First-principles data

Calculations on a (010) slab of Al5Co2Cu2Ir [C2/m] (6.0 Å film) with BLYP yield a work function φ of 4.0 eV.